Task: estimate the DFT (PBE) result for Ga4As3N (P-43m).
Answer: energy of mixing from GaN and GaAs in the F-43m structure 200 meV/atom

Q: What does MACE-MPA-0 (machine-learned potential) give for a (110)-oriented surface of CuAu I (4.0 Å thick film)?
A: The surface energy is 1.0 J/m2.

Q: What does SCAN give for neutral antisite P on the Sb sublattice in In2PSb (R3m) (28-atom simulation cell, with respect to the elemental phases) (remark: doubtful: it includes the strain energy of another functional's geometry)?
A: The formation energy is -0.5 eV.

Task: estimate the r2SCAN meta-GGA result for ZnCdO2 (P3m1).
Answer: lattice constant a 3.390 Å, lattice constant c 5.649 Å, density 6.197 g/cm³, mean distance to the nearest neighbour 2.021 Å and shortest distance between two atoms 1.938 Å